gallium phosphide (GaP) (F-43m), P PKA, 4-fold coordinated by Ga, 144 atoms in the cell, 0 K, knock-on direction ≈3° from [-1-1-1] and 3° from an outward bond vector, Ga atom 2.4 Å ahead and 0.1 Å off that line, one run with recoil energy 14.3 eV
functional: r²SCAN molecular dynamics
remark: the pseudopotentials are a few % off in the closest collision
kinetic energy of the primary knock-on atom at 3.6 fs: 13.26 eV
kinetic energy of the primary knock-on atom at 6.12 fs: 10.65 eV
kinetic energy of the primary knock-on atom at 9.06 fs: 5.35 eV
kinetic energy of the primary knock-on atom at 12.87 fs: 0.20 eV
kinetic energy of the primary knock-on atom at 16.93 fs: 1.57 eV
kinetic energy of the primary knock-on atom at 26.25 fs: 4.33 eV

Si2N2O, recoiling N atom, sinoite structure, axes c < b < a, bonded to 3 Si, 200-atom cell at 0 K, kicked along [-0.82 0.89 1], 38° from pointing at a bonded neighbour, on a line that passes 1.0 Å from the O atom 2.5 Å ahead, one trajectory after a recoil of 20.6 eV
functional: r²SCAN molecular dynamics
kinetic energy of the primary knock-on atom at 25.89 fs: 2.65 eV
kinetic energy of the primary knock-on atom at 38.94 fs: 1.54 eV
kinetic energy of the primary knock-on atom at 60.3 fs: 0.47 eV
kinetic energy of the primary knock-on atom at 87.99 fs: 0.38 eV
kinetic energy of the primary knock-on atom at 130.09 fs: 0.05 eV
kinetic energy of the primary knock-on atom at 196.18 fs: 0.04 eV